Calculated properties

formula  symmetry  theory  elastic Debye temperature [K]
GaInRb2Se4  #121  DFT-PBEsol  177.8
GaIn2P3  #156  DFT-r2SCAN  337.7
YLiTe2  #166  DFT (LDA)  235.1
Al7N2P3As2  #44  GFN1-xTB (tight binding)  414.8